{"formula": "titanium(III) nitride (TiN)", "sg": "Fm3̄m", "case": "one F atom captured by the Ti monovacancy, F coordinated by 3 Ti and 4 N", "xc": "r2SCAN", "remark": "not checked against measurements", "ZPE-uncorrected E_bind(F_i–vacancy) with attraction taken as positive [eV]": 1.94, "ZPE-corrected binding energy of interstitial fluorine to the vacancy (positive for attraction) [eV]": 1.96}
{"formula": "dipalladium silicide (Pd₂Si)", "sg": "P6̄2m", "case": "one F atom captured by the Si monovacancy, the lowest of the inequivalent Si sites, F next to 1 Si, host Si displaced off the lattice sites", "xc": "r2SCAN", "remark": "not checked against measurements", "ZPE-uncorrected E_bind(F_i–vacancy) with attraction taken as positive [eV]": 0.70, "ZPE-corrected binding energy of interstitial fluorine to the vacancy (positive for attraction) [eV]": 0.70}
{"formula": "Cu", "sg": "Fm-3m", "case": "F trapped at a vacancy, F next to 12 Cu", "xc": "r2SCAN+rVV10 on rescaled r2SCAN geometries", "remark": "not checked against measurements; it has a very soft mode at the vacancy, so its vibrations are rough", "Eb(F–vacancy) for interstitial F (positive = bound, incl. r²SCAN ZPE) [eV]": 2.28}
{"formula": "dinickel silicide (Ni₂Si)", "sg": "Pnma", "case": "one F atom captured by the Ni monovacancy, lowest-energy Ni site, F coordinated to 1 Si", "xc": "PBEsol on rescaled r2SCAN geometries", "remark": "not checked against measurements", "ZPE-uncorrected E_bind(F_i–vacancy) with attraction taken as positive [eV]": 2.07, "Eb(F–vacancy) for interstitial F (positive = bound, incl. r²SCAN ZPE) [eV]": 2.08}
{"formula": "TiAlN₂", "sg": "I4₁/amd", "case": "one F atom captured by the Al monovacancy, F next to 1 Al and 2 Ti and 4 N, one Ti atom moved from its own site to a site of Al", "xc": "r2SCAN+rVV10 on rescaled r2SCAN geometries", "remark": "not checked against measurements; the lone vacancy reconstructs, with one Ti atom moved from its own site to a site of Al", "ZPE-uncorrected E_bind(F_i–vacancy) with attraction taken as positive [eV]": 1.43, "Eb(F–vacancy) for interstitial F (positive = bound, incl. r²SCAN ZPE) [eV]": 1.42}
{"formula": "tantalum heminitride (Ta₂N)", "sg": "P3̄1m", "case": "one F atom captured by the N monovacancy, lowest-energy N site, F coordinated by 4 Ta and 2 N", "xc": "RPBE on rescaled r2SCAN geometries", "remark": "not checked against measurements; includes the vacancy's move to another kind of site", "ZPE-uncorrected E_bind(F_i–vacancy) with attraction taken as positive [eV]": 0.83, "Eb(F–vacancy) for interstitial F (positive = bound, incl. r²SCAN ZPE) [eV]": 0.83}
{"formula": "copper dialuminide (CuAl₂)", "sg": "I4/mcm", "case": "one F atom captured by the Al monovacancy, F adjacent to 2 Al", "xc": "r2SCAN", "remark": "not checked against measurements", "ZPE-uncorrected E_bind(F_i–vacancy) with attraction taken as positive [eV]": 0.70, "ZPE-corrected binding energy of interstitial fluorine to the vacancy (positive for attraction) [eV]": 0.71}
{"formula": "scandium trialuminide (Al₃Sc)", "sg": "Pm3̄m", "case": "one F atom captured by the Sc monovacancy, F adjacent to 3 Al", "xc": "r2SCAN+rVV10 on rescaled r2SCAN geometries", "remark": "not checked against measurements", "ZPE-uncorrected E_bind(F_i–vacancy) with attraction taken as positive [eV]": 0.93, "Eb(F–vacancy) for interstitial F (positive = bound, incl. r²SCAN ZPE) [eV]": 0.93}
{"formula": "metallic silver (Ag)", "sg": "Fm3̄m", "case": "vacancy-trapped fluorine, F adjacent to 12 Ag", "xc": "r2SCAN+rVV10 on rescaled r2SCAN geometries", "remark": "not checked against measurements", "ZPE-uncorrected E_bind(F_i–vacancy) with attraction taken as positive [eV]": 1.42}
{"formula": "cobalt monoaluminide (CoAl)", "sg": "Pm3̄m", "case": "one F atom captured by the Co monovacancy, F coordinated by 1 Co and 4 Al", "xc": "r2SCAN+rVV10 on rescaled r2SCAN geometries", "remark": "not checked against measurements; run without spin, though r2SCAN would give the crystal moments", "ZPE-uncorrected E_bind(F_i–vacancy) with attraction taken as positive [eV]": 2.85, "Eb(F–vacancy) for interstitial F (positive = bound, incl. r²SCAN ZPE) [eV]": 2.90}
{"formula": "hafnium(III) nitride (HfN)", "sg": "Fm3̄m", "case": "one F atom captured by the N monovacancy, F adjacent to 6 Hf", "xc": "RPBE on rescaled r2SCAN geometries", "remark": "not checked against measurements", "ZPE-uncorrected E_bind(F_i–vacancy) with attraction taken as positive [eV]": 2.22, "Eb(F–vacancy) for interstitial F (positive = bound, incl. r²SCAN ZPE) [eV]": 2.29}
{"formula": "TaN", "sg": "P-6m2", "case": "F trapped at a vacancy of N, F next to 6 Ta and 8 N", "xc": "RPBE on rescaled r2SCAN geometries", "remark": "not checked against measurements", "ZPE-uncorrected E_bind(F_i–vacancy) with attraction taken as positive [eV]": 3.02, "Eb(F–vacancy) for interstitial F (positive = bound, incl. r²SCAN ZPE) [eV]": 3.08}